{"compound": "monoclinic ZrMo2O8", "space_group": "C2/c", "system": "-0.8% uniaxial strain along [010]", "method": "DFT (PBEsol)", "remark": "without LO-TO splitting", "highest-frequency Γ mode without LO–TO splitting [1/cm]": 1002}
{"compound": "ε1-Cu3Ge", "method": "MACE-MPA-0 (machine-learned potential)", "remark": "without LO-TO splitting", "highest-frequency Γ mode without LO–TO splitting [1/cm]": 211}
{"compound": "Ta2CoRu5", "space_group": "I4/mmm", "system": "at 6 GPa", "method": "DFT (r2SCAN)", "remark": "without LO-TO splitting", "highest-frequency Γ mode without LO–TO splitting [1/cm]": 265}
{"compound": "CsAlBiH", "space_group": "P3m1", "method": "PET-MAD-S 1.6 (machine-learned potential)", "remark": "without LO-TO splitting", "highest-frequency Γ mode without LO–TO splitting [1/cm]": 1680}
{"compound": "Mo3SSe4Te", "space_group": "Cm", "method": "GFN1-xTB (tight binding)", "remark": "doubtful: it relaxed to a cell whose proportions differ from the given one's by over 8%; without LO-TO splitting", "highest-frequency Γ mode without LO–TO splitting [1/cm]": 334}
{"compound": "Li4Se3S", "space_group": "P3m1", "system": "+1.8% shear strain between [0001] and [11-20]", "method": "MACE-MPA-0 (machine-learned potential)", "remark": "without LO-TO splitting", "highest-frequency Γ mode without LO–TO splitting [1/cm]": 312}
{"compound": "CaHfP", "space_group": "P4/nmm", "method": "DFT (PBEsol)", "remark": "without LO-TO splitting", "highest-frequency Γ mode without LO–TO splitting [1/cm]": 266}
{"compound": "MgAl2Se4", "space_group": "R-3m", "method": "HSE06+D3", "remark": "without LO-TO splitting", "highest-frequency Γ mode without LO–TO splitting [1/cm]": 486}